DFT results

[DFT (r2SCAN)] LaCo4B4 (lanthanum cobalt boride) (No. 86): crystallographic density Dx = 7.23 g/cm^3, energy relative to the most stable decomposition products = 15 meV atom⁻¹, cohesive energy (E_coh) = 5.65 eV/atom, DOS at the Fermi level = 0.22 per eV per atom
[DFT (r2SCAN)] SrHCl (No. 129): crystallographic density Dx = 3.51 g/cm^3, energy relative to the most stable decomposition products = -49 meV atom⁻¹, cohesive energy (E_coh) = 3.63 eV/atom [expt.: density = 3.48 g/cm³ (PbClF type, 298 K)]
[DFT-PBE] K2Ta3Se6 (P-62m): crystallographic density Dx = 6.70 g/cm^3, energy relative to the most stable decomposition products = -66 meV atom⁻¹, cohesive energy (E_coh) = 4.78 eV/atom, DOS at the Fermi level = 0.39 per eV per atom
[DFT (r2SCAN)] α-Sr3P2O8 (No. 166): crystallographic density Dx = 4.52 g/cm^3, energy relative to the most stable decomposition products = -48 meV atom⁻¹, cohesive energy (E_coh) = 5.85 eV/atom [expt.: density = 4.53 g/cm³ (trigonal)]
[DFT-PBE] Nb-Rh compound NbRh (No. 51): crystallographic density Dx = 10.23 g/cm^3, energy relative to the most stable decomposition products = 5 meV atom⁻¹, cohesive energy (E_coh) = 6.78 eV/atom, DOS at the Fermi level = 0.91 per eV per atom
[r²SCAN+rVV10] CuBeBr3 (copper beryllium bromide) (No. 17): crystallographic density Dx = 4.31 g/cm^3, energy relative to the most stable decomposition products = 23 meV atom⁻¹, cohesive energy (E_coh) = 3.29 eV/atom
[DFT (r2SCAN)] RbLiZnO2 (rubidium lithium zinc oxide) (No. 12): crystallographic density Dx = 4.62 g/cm^3, energy relative to the most stable decomposition products = -25 meV atom⁻¹, cohesive energy (E_coh) = 3.58 eV/atom
[DFT (r2SCAN)] CaLaSi (calcium lanthanum silicide) (No. 194): crystallographic density Dx = 4.25 g/cm^3, cohesive energy (E_coh) = 4.05 eV/atom, DOS at the Fermi level = 0.635 per eV per atom
[DFT (r2SCAN)] wurtzite GaAs: crystallographic density Dx = 5.28 g/cm^3, energy relative to the most stable decomposition products = 11 meV atom⁻¹, cohesive energy (E_coh) = 3.30 eV/atom [expt.: GaAs (F-43m): cohesive energy = 3.26 eV per atom; GaAs (cubic, F-43m): density = 5.31 g/cm³ (298 K)]
[DFT (r2SCAN)] Ca26AuS27 (I4/mmm): crystallographic density Dx = 2.82 g/cm^3, cohesive energy (E_coh) = 4.88 eV/atom
[DFT (r2SCAN)] Ga2AlI5 (gallium aluminum iodide) (No. 14): crystallographic density Dx = 3.81 g/cm^3, energy relative to the most stable decomposition products = 61 meV atom⁻¹, cohesive energy (E_coh) = 2.47 eV/atom
[DFT (r2SCAN)] Mg3GaP3 (magnesium gallium phosphide) (No. 14): crystallographic density Dx = 2.58 g/cm^3, energy relative to the most stable decomposition products = 61 meV atom⁻¹, cohesive energy (E_coh) = 3.27 eV/atom
[r²SCAN+rVV10] SrCrO4 (strontium chromium oxide) (No. 11): crystallographic density Dx = 3.95 g/cm^3, energy relative to the most stable decomposition products = 52 meV atom⁻¹, cohesive energy (E_coh) = 5.39 eV/atom [expt.: SrCrO4 (monoclinic, P21/c): density = 3.9 g/cm³ (288 K)]
[rev-vdW-DF2] Rb2O (P-3m1): crystallographic density Dx = 3.45 g/cm^3 [expt.: Rb2O (Fm-3m): density = 4 g/cm³]
[r²SCAN+D4] beta-HfNCl: crystallographic density Dx = 7.35 g/cm^3, energy relative to the most stable decomposition products = -158 meV atom⁻¹
[DFT (r2SCAN)] UHfN2 (uranium hafnium nitride) (No. 166): crystallographic density Dx = 14.11 g/cm^3, energy relative to the most stable decomposition products = -43 meV atom⁻¹, cohesive energy (E_coh) = 7.14 eV/atom, DOS at the Fermi level = 0.33 per eV per atom
[DFT (r2SCAN)] CsRh2Ge2 (I4/mmm): crystallographic density Dx = 6.37 g/cm^3, energy relative to the most stable decomposition products = 24 meV atom⁻¹, cohesive energy (E_coh) = 4.33 eV/atom, DOS at the Fermi level = 0.50 per eV per atom
[DFT (r2SCAN)] Li2TiS2 (lithium titanium sulfide) (No. 164): crystallographic density Dx = 2.67 g/cm^3, energy relative to the most stable decomposition products = 145 meV atom⁻¹, cohesive energy (E_coh) = 4.17 eV/atom
[r²SCAN+D4] Cu3TaTe2Se2 (Cmm2): crystallographic density Dx = 6.75 g/cm^3
[DFT (r2SCAN)] Tm-Cu-Pb compound TmCuPb (No. 186): crystallographic density Dx = 11.29 g/cm^3, energy relative to the most stable decomposition products = 30 meV atom⁻¹, DOS at the Fermi level = 0.12 per eV per atom
[DFT (r2SCAN)] WSb2O6 (No. 14): crystallographic density Dx = 6.87 g/cm^3, energy relative to the most stable decomposition products = 12 meV atom⁻¹, cohesive energy (E_coh) = 5.16 eV/atom [expt.: WSb2O6 (tungstibite, P21212): density = 6.9 g/cm³ (single crystal)]
[r²SCAN+rVV10] TlCuS (thallium copper sulfide) (No. 129): crystallographic density Dx = 8.11 g/cm^3, energy relative to the most stable decomposition products = 19 meV atom⁻¹, cohesive energy (E_coh) = 3.52 eV/atom
[DFT (r2SCAN)] delta-YH2, spin polarisation off: crystallographic density Dx = 4.29 g/cm^3, cohesive energy (E_coh) = 3.73 eV/atom, DOS at the Fermi level = 0.216 per eV per atom [expt.: YH2 (Fm-3m): density = 4.237 g/cm³]
[DFT-PBE] NiPt2B2 (nickel platinum boride) (No. 166): crystallographic density Dx = 13.45 g/cm^3, cohesive energy (E_coh) = 5.79 eV/atom, DOS at the Fermi level = 0.39 per eV per atom